{"formula": "gas-phase ligand-exchange reaction ScHCl2 + SiH4 → ScH2Cl + SiH3Cl", "xc": "ωB97X-D3(BJ)", "d(Sc-Cl) for the reacting bond of reactant 1 [angstrom]": 2.28, "BO_Mayer(Sc–Cl) of the reacting bond in reactant 1": 1.05, "Hirshfeld atomic charge on scandium in reactant 1 [e]": 0.71, "Si–H bond length (reacting bond, second reactant) [angstrom]": 1.48, "Mayer bond index for the Si-H bond that reacts in the second reactant": 0.96, "Hirshfeld atomic charge q(Si) in the second reactant [e]": 0.29}
{"formula": "the reactant complex of the gas-phase abstraction ScCl3 + GeH3 → ScCl2 + GeH3Cl", "case": "doublet", "xc": "ωB97X-D3(BJ)", "r(Sc–Cl) of the scissile bond [angstrom]": 2.29, "Mayer bond order of the Sc–Cl bond broken in the reaction": 1.05, "Ge–Cl separation for the bond created by the reaction [angstrom]": 3.64, "Mayer bond order of the Ge–Cl bond formed in the reaction": 0.00}
{"formula": "gaseous ScCl2(NMe2)⁺", "case": "doublet, cation of: dichloro(dimethylamido)scandium", "xc": "ωB97X-D3(BJ)", "distance from central Sc to ligand Cl [angstrom]": 2.225, "d(Sc–N) [angstrom]": 2.178, "angle Cl-Sc-Cl [°]": 124, "Cl-Sc-N bond angle (min.) [°]": 109, "largest Cl–Sc–N bond angle [°]": 110}